Calculated properties

a-InGaO (In:Ga = 1:1), In atom (neighbours O at 2.05, 2.06, 2.10, 2.27 and 2.30 Å; nearest metal Ga at 2.90 Å; 3.81 Å from the defect) at an O vacancy (charge +1; the missing O was bonded to 1 In and 2 Ga; nearest metals Ga at 1.6 Å, In at 2.1 Å, Ga at 2.8 Å, In at 3.4 Å and Ga at 3.5 Å) | HSE06 on r2SCAN geometries (remark: not checked against measurements; a learned potential made the glass; this method's Ga and In couplings were 30 to 70% too small in two measured radicals; the isotropic part lacks core polarization) | isotropic ¹¹⁵In hyperfine coupling: 96.0 MHz | principal ¹¹⁵In hyperfine value (smallest in size): 94.0 MHz | principal ¹¹⁵In hyperfine value (middle in size): 94.0 MHz | principal ¹¹⁵In hyperfine value (largest in size): 100 MHz
amorphous InGaZnO4 (cooled at 270 K/ps), In atom (neighbours O at 2.03, 2.18, 2.19, 2.20, 2.23 and 2.28 Å; nearest metal Ga at 3.11 Å; 4.41 Å from the defect) at an O vacancy with one H 3.7 Å away (charge 0; as H on metal; the missing O was bonded to 2 In and 1 Ga; the metals nearest to the vacant site are In at 2.0 Å, Zn at 2.2 Å, Zn at 2.6 Å, Zn at 2.7 Å and Ga at 2.9 Å) | r2SCAN (remark: not checked against measurements; a learned potential made the glass; it may ionize in a larger cell; this method's Ga and In couplings were 30 to 70% too small in two measured radicals; the isotropic part lacks core polarization) | isotropic ¹¹⁵In hyperfine coupling: 119 MHz | principal ¹¹⁵In hyperfine value (smallest in size): 116 MHz | principal ¹¹⁵In hyperfine value (middle in size): 116 MHz | principal ¹¹⁵In hyperfine value (largest in size): 124 MHz
non-crystalline In–Ga–Zn oxide with [In]:[Ga]:[Zn] = 5:1:6, In atom (neighbours O at 2.13, 2.14, 2.16, 2.19, 2.31 and 2.35 Å; nearest metal Zn at 3.00 Å; 5.01 Å from the defect) at an O vacancy holding one H (charge 0; as H on metal; the missing O was bonded to 2 In and 2 Zn; nearest metals In at 1.7 Å, In at 2.1 Å, Zn at 2.5 Å, Zn at 2.7 Å and Zn at 2.9 Å) | HSE06 on r2SCAN geometries (remark: not checked against measurements; a learned potential made the glass; it may ionize in a larger cell; this method's Ga and In couplings were 30 to 70% too small in two measured radicals; the isotropic part lacks core polarization; this form is never the stable one in HSE06) | isotropic ¹¹⁵In hyperfine coupling: 44.6 MHz | principal ¹¹⁵In hyperfine value (smallest in size): 42.9 MHz | principal ¹¹⁵In hyperfine value (middle in size): 42.9 MHz | principal ¹¹⁵In hyperfine value (largest in size): 47.9 MHz
a-InZnO (In:Zn = 1:1), In atom (neighbours O at 2.01, 2.03 and 2.14 Å; nearest metal Zn at 2.88 Å; 2.89 Å from the defect) with the most spin in its sphere at an O vacancy holding one H (charge 0; as H on metal; the missing O was bonded to 1 In and 2 Zn; nearest metals Zn at 1.6 Å, In at 2.1 Å, Zn at 2.3 Å, In at 2.9 Å and Zn at 3.4 Å) | r2SCAN (remark: not checked against measurements; a learned potential made the glass; this method's Ga and In couplings were 30 to 70% too small in two measured radicals; the isotropic part lacks core polarization; this form is never the stable one in HSE06) | isotropic ¹¹⁵In hyperfine coupling: 2722 MHz | principal ¹¹⁵In hyperfine value (smallest in size): 2629 MHz | principal ¹¹⁵In hyperfine value (middle in size): 2631 MHz | principal ¹¹⁵In hyperfine value (largest in size): 2906 MHz
a-InZnO (In:Zn = 1:2), In atom (neighbours O at 2.10, 2.16, 2.19, 2.20 and 2.23 Å; nearest metal Zn at 2.95 Å; 2.63 Å from the defect) at an O vacancy with one H 3.9 Å away (charge 0; as H on metal; the missing O was bonded to 1 In and 3 Zn; the metals nearest to the vacant site are In at 1.9 Å, Zn at 1.9 Å, In at 2.4 Å, In at 2.6 Å and Zn at 3.2 Å) | HSE06 on r2SCAN geometries (remark: not checked against measurements; a learned potential made the glass; it may ionize in a larger cell; this method's Ga and In couplings were 30 to 70% too small in two measured radicals; the isotropic part lacks core polarization; this form is never the stable one in HSE06) | isotropic ¹¹⁵In hyperfine coupling: 51.8 MHz | principal ¹¹⁵In hyperfine value (smallest in size): 48.1 MHz | principal ¹¹⁵In hyperfine value (middle in size): 48.7 MHz | principal ¹¹⁵In hyperfine value (largest in size): 58.6 MHz
amorphous In-Ga-Zn oxide (In:Ga:Zn = 2:1:3), In atom (neighbours O at 2.06, 2.09, 2.11, 2.23 and 2.23 Å; nearest metal Ga at 3.00 Å; 3.19 Å from the defect) at an O vacancy with one H 3.5 Å away (charge 0; as H on metal; the missing O was bonded to 1 Ga and 3 Zn; the metals nearest to the vacant site are Zn at 1.6 Å, Zn at 2.0 Å, Zn at 2.0 Å, Zn at 2.2 Å and Zn at 3.2 Å) | HSE06 on r2SCAN geometries (remark: not checked against measurements; a learned potential made the glass; this method's Ga and In couplings were 30 to 70% too small in two measured radicals; the isotropic part lacks core polarization; this form is never the stable one in HSE06) | isotropic ¹¹⁵In hyperfine coupling: 96.0 MHz | principal ¹¹⁵In hyperfine value (smallest in size): 86.0 MHz | principal ¹¹⁵In hyperfine value (middle in size): 87.0 MHz | principal ¹¹⁵In hyperfine value (largest in size): 116 MHz
a-InGaO (In:Ga = 3:1), In atom (neighbours O at 2.09, 2.10, 2.12 and 2.14 Å; nearest metal Ga at 3.00 Å; 2.56 Å from the defect) at an O vacancy with one H 3.9 Å away (charge 0; as H on metal; the missing O was bonded to 1 In and 2 Ga; the metals nearest to the vacant site are Ga at 1.4 Å, In at 2.2 Å, In at 2.5 Å, In at 2.6 Å and In at 3.6 Å) | LAK on r2SCAN geometries (remark: not checked against measurements; a learned potential made the glass; the isotropic part lacks core polarization; this form is never the stable one in HSE06) | isotropic ¹¹⁵In hyperfine coupling: 186 MHz | principal ¹¹⁵In hyperfine value (smallest in size): 166 MHz | principal ¹¹⁵In hyperfine value (middle in size): 167 MHz | principal ¹¹⁵In hyperfine value (largest in size): 224 MHz
non-crystalline In–Ga–Zn oxide with [In]:[Ga]:[Zn] = 2:1:1, In atom (neighbours O at 2.08, 2.15, 2.18, 2.18, 2.22 and 2.30 Å; nearest metal Zn at 2.93 Å; 4.99 Å from the defect) at an O vacancy holding one H (charge 0; as H on metal; the missing O was bonded to 2 In and 1 Ga; nearest metals In at 1.7 Å, Ga at 2.0 Å, In at 2.2 Å, Zn at 3.8 Å and In at 3.9 Å) | r2SCAN (remark: not checked against measurements; a learned potential made the glass; it may ionize in a larger cell; this method's Ga and In couplings were 30 to 70% too small in two measured radicals; the isotropic part lacks core polarization; this form is never the stable one in HSE06) | isotropic ¹¹⁵In hyperfine coupling: 25.7 MHz | principal ¹¹⁵In hyperfine value (smallest in size): 24.5 MHz | principal ¹¹⁵In hyperfine value (middle in size): 24.7 MHz | principal ¹¹⁵In hyperfine value (largest in size): 27.8 MHz